DFT results

[r²SCAN+rVV10] CuHg2GaTe4 [Pmn2_1], temperature: 300: lattice thermal conductivity along the c axis at room temperature (BTE, r2SCAN) = 1.03 W m-1 K-1
[r²SCAN+rVV10] NiAs-type MgPo [P6_3/mmc]: density = 6.80 g/cm³, formation energy with respect to competing phases = 16 meV per atom; vs experiment: density = 6.7 g/cm³ (NiAs type, calculated from lattice parameters)
[r²SCAN+rVV10] BiInS [C2/m]: bulk elastic modulus = 19 GPa
[r2SCAN] Ti2N2F [C2/c]: bulk elastic modulus = 177 GPa
[phonons alone in r²SCAN, at 300 K] Sr2PtCuSb2 [P-6m2]: electron λ_mfp (300 K, r2SCAN) = 9.0 nm
[HSE06] OF2 [Imm2]: calculated E_g (direct) = 5.05 eV
[r2SCAN] Co25Ni4 [I-43m]: formation energy from the elements = 0.06 eV atom⁻¹
[r²SCAN+rVV10] TlBO2 [R-3]: modulus of elasticity in shear = 8 GPa, Young modulus = 21 GPa
[optB86b-vdW] Rb4O [P2/c]: formation energy from the elements = -0.67 eV atom⁻¹
[r2SCAN] Ac4IrCSeI [Pm]: modulus of elasticity in shear = 21 GPa, Young modulus = 55 GPa
[Meep, on r²SCAN] BiPtO [P4/nmm]: dense L/S contrast of the mask = 95.2 %, two-pitch best-focus delta of the mask = 7.4 nm
[optB86b-vdW] Pt2Cu [P-3m1]: volume = 14.3 Å³ per atom
[time-dependent r²SCAN] rock-salt ScS: energy of the dominant peak in the electron energy-loss spectrum from time-dependent DFT = 21.0 eV
[r²SCAN with independent particles and HSE06's gap, at long wavelengths] Bi8TiF6 [P2_1/m], gap: HSE06, wavelength: 193, thickness: 500: independent-particle refractive index in the long-wavelength limit = 3.38, long-wavelength birefringence in the independent-particle approximation = 0.807
[PBEsol] LiPdH2 [P4/mmm]: formation energy from the elements = -0.41 eV atom⁻¹
[r2SCAN] Na3Li2SrNbNiAs4 [P1]: net spin moment = 0.00 μB/atom
[r²SCAN+U] HfTi3O8 [P-4m2]: volume = 12.1 Å³ per atom
[HSE06] witherite (BaCO3) [Pnma]: formation energy from the elements = -2.37 eV atom⁻¹; vs experiment: formation enthalpy = -1216.3 kJ/mol, or -2.5212 eV/atom (witherite, 298 K)
[r2SCAN] YIr2O6 [P-31m]: volume = 12.5 Å³ per atom
[AMSET without the carriers' screening of phonons (r²SCAN's bands fitted to HSE06's, with spin-orbit coupling)] NaBiTe2 [Fd-3m], temperature: 600, bands: hse06, carriers: holes, doping: 19: AMSET hole drift mobility at T = 600 K = 3 cm²/Vs, hole mobility μ_h at 600 K along the second-highest-mobility axis (AMSET) = 3 cm²/Vs, ratio of POP to total scattering rate for holes in the pristine crystal at T = 600 K = 97 %, hole POP scattering rate at 600 K (undoped crystal) = 388.2 per ps, AMSET-calculated mobility at 600 K for a hole concentration of 10¹⁹ cm⁻³ = 3 cm²/Vs, p-type conductivity at p = 10¹⁹ cm⁻³ and 600 K (AMSET) = 5 S/cm
[r²SCAN+rVV10] KMgHF2 [P6_3/mmc]: density = 2.61 g/cm³, formation energy with respect to competing phases = 25 meV per atom, atomisation energy per atom = 3.89 eV atom⁻¹
[r²SCAN+rVV10] CuBe2BS4 [I-42m], temperature: 300: lattice thermal conductivity along the c axis at room temperature (BTE, r2SCAN) = 24.60 W m-1 K-1
[strained cells' levels (r²SCAN, without spin-orbit coupling)] MgCdSb4 [F222], temperature: 600, bands: hse06, carriers: electrons, doping: 19: electron deformation potential = 3.3 eV
[DD-RSH-CAM with spin-orbit coupling] LiCaCuSiS4 [Pc]: calculated DD-RSH-CAM direct–fundamental gap difference E_g,dir − E_g = 0.00 eV
[G₀W₀@r²SCAN] BaIn4Se7 [Pc]: calculated smallest vertical QP gap minus fundamental QP gap (G₀W₀ without e–h interaction) = 0.00 eV
[r2SCAN] CrSi2-type WAl2 [P6_222], (10-10) slab: surface energy σ = 1.64 J m-2
[r2SCAN] LiSi11B6 [Pmna]: absorption length at 30.4 nm (TDDFT) = 174.1 nm, absorption length at 58.4 nm (TDDFT) = 37.5 nm, reflectivity at 30.4 nm (TDDFT) = 0.25 %, reflectivity at 58.4 nm (TDDFT) = 7.1 %
[r²SCAN+rVV10] NdScTe6 [Pm]: modulus of elasticity in shear = 11 GPa, Young modulus = 29 GPa
[perturbation theory (r²SCAN)] LiTiPtIn [F-43m], temperature: 600, bands: hse06, carriers: holes, doping: 19: ε_∞ used in AMSET = 19.9
[a learned potential, on a structure that the potential relaxed and DFT didn't] W6ReRu [I4/mmm]: volume of the MLFF-optimized structure without DFT optimization = 15.43 Å³ per atom, ΔE_f with both energy and relaxation from an ML potential instead of DFT = 0.109 eV atom⁻¹, machine-learned force field energy above the hull of competing phases (MLFF-optimised geometry, not optimised by DFT) = 130 meV per atom
[r²SCAN with the coupling to phonons] Be3Ti4N6 [R3m]: electronic specific heat coefficient γ calculated with r2SCAN = 11.34 mJ/(mol K²)
[HSE06+D3] (SF3)(BF4) [P63mc]: calculated E_g (direct) = 7.97 eV, density = 1.97 g/cm³, formation energy with respect to competing phases = 9 meV per atom